TcBi$_{2}$CaO$_{6}$ (P2$_{1}$/c) by DFT-HSE06 -> calculated minimum direct band gap 2.86 eV